r²SCAN gives fluorine substituting for oxygen in amorphous InGaZnO4 generated with a cooling rate of 3 K/ps (O site with Zn–O = 1.98 Å and In–O = 2.15, 2.17, 2.19 Å before defect formation) (remark: a learned potential made the glass; not checked against measurements; one site in one model) an O vacancy filling energy relative to ½F2 (q = 0 empty, q = +1 filled, EF at the CBM, negative if exothermic) of -5.52 eV and an O vacancy filling energy relative to ½F2 (q = +2 empty, q = +1 filled, EF at the CBM, negative if exothermic) of -4.45 eV.